1. SbTe5 in P2/m: revTPSS (remark: doubtful: it includes the strain energy of another functional's geometry) ΔEf 0.00 eV per atom
2. Li2Ga2S2TeSe in C2: PBEsol ΔEf -0.87 eV per atom
3. In2Ga4N3Sb3 in P3m1: PET-OMat-S (machine-learned potential) ΔEf 0.13 eV per atom
4. Bi2Se3 in P-3m1: HSE06+D3(BJ) ΔEf -0.41 eV per atom; vs measured: Bi2Se3 (R-3m): formation enthalpy -33.45 kcal/mol (298 K, thermochemical measurement)
5. HfTeSe2S2 in P-1: rVV10 ΔEf -0.73 eV per atom
6. YCu2Si in P63/mmc: OFR2 ΔEf -0.46 eV per atom
7. Ga2C in P6_3/mmc: PBEsol+D3(BJ) ΔEf 0.47 eV per atom
8. CoPt7 in I4/mmm: optB86b-vdW (remark: doubtful: it includes the strain energy of another functional's geometry) ΔEf -0.03 eV per atom
9. MgPbBeSnTe4 in P2/m: PBEsol ΔEf -0.29 eV per atom
10. TiRuGa in P-62m: HSE06 ΔEf -0.69 eV per atom
11. Re4CoNiSn6 in Immm: optPBE-vdW ΔEf 0.26 eV per atom
12. SrScAlTeSe3 in Aem2: r2SCAN ΔEf -1.59 eV per atom